Simulation summary

Task: estimate the PBEsol+SOC result for La$_{2}$PtAuAl$_{6}$ intermetallic [P4mm, #99].
Answer: resistivity at 300 K 30.0 μΩ cm

Q: What does r2SCAN+rVV10 give for potassium radium tin telluride (K$_{2}$RaSnTe$_{4}$) [I$\bar{4}$2m, #121] (remark: has imaginary modes)?
A: The most imaginary phonon frequency is -25 cm-1, the highest phonon frequency is 183 cm-1 and the highest longitudinal phonon frequency at gamma is 182 cm-1.

Q: What does r2SCAN and r2SCAN+rVV10 give for Se$_{4}$Te [Cc, #9]?
A: The largest Pockels coefficient is 31.1 pm/V, the largest n3r is 1746 pm/V and the largest n3r over the permittivity along the field is 74.0 pm/V.

Q: What does HSE06+SOC give for hole carriers in barium scandium tungsten oxide (Ba$_{3}$Sc$_{2}$WO$_{9}$) [P$\bar{3}$m1, #164]?
A: The highest power factor over relaxation time (300 K) is 26 ×10¹⁰ W/(m K² s), the highest power factor over relaxation time (600 K) is 46 ×10¹⁰ W/(m K² s) and the highest power factor over relaxation time (900 K) is 55 ×10¹⁰ W/(m K² s).

Q: What does r2SCAN+rVV10 give for CsBiSiS4 [P21/c] (remark: without LO-TO splitting)?
A: The highest zone-center phonon frequency is 568 cm⁻¹.

Task: estimate the r2SCAN+rVV10 result for C8H8Br2 [P21/c].
Answer: rms displacement along one axis at 298 K (C) 0.160 Å, rms displacement along one axis at 298 K (H) 0.248 Å and rms displacement along one axis at 298 K (Br) 0.186 Å

Q: What does r2SCAN+U give for Tl3Co(NO2)6 [Fm-3]?
A: The rms displacement along one axis at 298 K (Tl) is 0.195 Å, the rms displacement along one axis at 298 K (Co) is 0.108 Å, the rms displacement along one axis at 298 K (N) is 0.132 Å and the rms displacement along one axis at 298 K (O) is 0.172 Å.

Q: What does r2SCAN give for DyBi2O4Br [P4/mmm] (at 600 K)?
A: The lattice thermal conductivity within one 100 nm grain (a) is 3.8 W/(m K), the lattice thermal conductivity within one 100 nm grain (b) is 3.8 W/(m K) and the lattice thermal conductivity within one 100 nm grain (c) is 0.60 W/(m K).

Task: estimate the r2SCAN and r2SCAN+rVV10 result for KCu2NbSe4 [Ama2].
Answer: electronic permittivity 5.93, ionic permittivity 4.33, refractive index 2.44, birefringence 0.218, reflectance below the gap 0.175 and electronic polarisability 30.0 Å³ per formula unit

Q: What does r2SCAN+rVV10 and r2SCAN give for CaSb$_{2}$Te$_{4}$ [R$\bar{3}$m, #166]?
A: The electron Frohlich coupling is 0.454, the electron polaron binding is 7.8 meV, the electron polaron mass is 0.18 m_e, the hole Frohlich coupling is 0.585, the hole polaron binding is 10 meV and the hole polaron mass is 0.32 m_e.

Q: What does r2SCAN give for O$_{6}$SnSrTe [P312, #149]?
A: The largest Pockels coefficient is 0.12 pm/V, the largest n3r is 0.74 pm/V and the largest n3r over the permittivity along the field is 0.08 pm/V.

Task: estimate the HSE06+SOC result for As$_{2}$Se$_{2}$Te [C2/m, #12].
Answer: undoped Seebeck coefficient with scattering by density of states (600 K) -707 μV/K and undoped Seebeck coefficient with scattering by density of states (900 K) -508 μV/K

Task: estimate the r2SCAN+SOC result for SSe$_{2}$TeZn$_{4}$ [I$\bar{4}$2m, #121].
Answer: undoped conductivity over relaxation time (900 K) 7.2e-05 ×10¹⁸ per Ω m s

Q: What does r2SCAN and PBEsol give for Gd$_{3}$NOTe$_{2}$ [Pnma, #62]?
A: The static dielectric constant is 20.9.

Q: What does PBEsol give for niobium phosphide (Nb$_{3}$P) [P4$_{2}$/n, #86]?
A: The phonon energy below which half of the resistivity at 77 K lies is 17 meV.

Q: What does HSE06+SOC give for zirconium chloride (ZrCl) [R$\bar{3}$m, #166]?
A: The undoped Seebeck coefficient (300 K) is -30 μV/K, the undoped Seebeck coefficient (600 K) is -33 μV/K and the undoped Seebeck coefficient (900 K) is -34 μV/K.